Computed values

gaseous Ru(OH)2Cl2 was studied in ωB97X-D3(BJ), where its μ_tot equals 1.46 D.
Within ωB97X-D3(BJ), gaseous SiHCl2SCH3 is found to have a μ_tot of 1.24 D.
Within ωB97X-D3(BJ), gaseous Ta(CH3)2BrCl2 is found to have a μ_tot of 1.35 D.
gaseous Mo(N(CH3)2)I3 was studied in ωB97X-D3(BJ), where its μ_tot equals 5.06 D.
Within ωB97M-V without VV10//ωB97X-D3(BJ), gaseous BMe2(hfac) (name: (hexafluoroacetylacetonato)dimethylborane) is found to have a μ_tot of 1.68 D.
gaseous AlC3H8N, the monomer of Al6(C3H7N)6H6 (C3H7N has SMILES CC(C)[N-2]) (from the crystal with space group P-1, 4 formula units per primitive cell) was studied in rev-vdW-DF2, where its total dipole moment μ_tot equals 1.34 D.
Within ωB97X-D3(BJ), gaseous Pt(CH2CHCH2)2(C2H5)I is found to have a μ_tot of 5.75 D.
gaseous W(CH3O)4Cl was studied in ωB97X-D3(BJ), where its μ_tot equals 3.08 D.